With PBEsol on r2SCAN geometries, we obtain for an extra Y atom in amorphous Ni60Nb40 (relaxed from the largest voids, mean over sites) (remark: not checked against measurements; a learned potential made the glass) a solution energy with respect to elemental bulk Y of 1.14 eV and an E_sol at the saddle point of the easiest hop, referenced to bulk Y of 3.04 eV.